DFT results

Formula  Space group  System  Functional  Remark  Result  experiment
MgBeGe2P4  I-4  +2% biaxial strain in the (110) plane  SCAN0  -  calculated smallest direct gap 2.651 eV  -
In2La3  Immm  -2.4% biaxial strain parallel to (010)  DFT-r2SCAN  -  lattice constant a 5.200 Å; lattice constant b 7.574 Å; lattice constant c 7.930 Å; density 6.873 g/cm³; mean distance to the nearest neighbour 3.134 Å; shortest distance from In to its first shell of neighbours 2.973 Å  -
SnSbSe3  R-3  -  optB88-vdW  -  volume 29.0 Å³ per atom  -
Rb2LiSbCl6  Fm-3m  on the lattice of Rb2LiAlCl6  CAM-B3LYP  -  calculated smallest direct gap 7.077 eV  -
NiZrSi4  R-3m  -  PET-OMat-S (machine-learned potential)  -  shear modulus (Hill average) 63.01 GPa; Young's modulus (Hill average) 161.2 GPa; elastic constant C11 193.9 GPa; elastic constant C12 97.11 GPa; elastic constant C13 63.17 GPa; elastic constant C33 259.4 GPa  -
SnWSSe3  Pmn2_1  -  r2SCAN+rVV10  -  lowest optical phonon at the zone centre (negative if imaginary) 24.97 cm⁻¹  -
Pt3NiBa8  R-3m  -  DFT-PBEsol  -  volume 41.9 Å³ per atom  -
PdLi2H6  Fm-3m  -  DFT (LDA)  -  mean electron effective mass 0.34 electron masses  -
Zn5Se2Te3  R3m  -  DFT-r2SCAN  without LO-TO splitting  highest zone-center phonon frequency 225 cm⁻¹  -
Zn3SSeTe  Imm2  -  DFT-PBEsol  doubtful  mean electronic relative permittivity 7.682; long-wavelength refractive index (mean over directions) 2.772  -
FeCuSrB2  I-4m2  -  SevenNet-l3i5 (machine-learned potential)  -  lowest optical phonon at the zone centre (negative if imaginary) 91.83 cm⁻¹  -
NaBZrO4  I-4  -  DFT-PBEsol  -  formation energy -2.66 eV per atom  -
Sc2InYTe2  P4mm  (001)-plane biaxial strain: +1.6%, cell clamped out of plane  LDA+SOC  -  density of states within about 0.2 eV of the Fermi level 1.006 states/eV per atom  -
WO3  P-42_1m  -  DFT-PBEsol  -  lattice constant a 7.575 Å; lattice constant c 3.875 Å; density 6.925 g/cm³  WO3 (P21/c): density = 7.27 g/cm³ (X-ray density)
Al3GaSb3As  Pmm2  -  PET-MAD-S 1.6 (machine-learned potential)  -  bulk modulus 54 GPa  -
K3Rb3OSe2  Fmm2  in the unit cell of Rb3K3OTe2  DD-RSH-CAM  -  calculated band gap 2.76 eV  -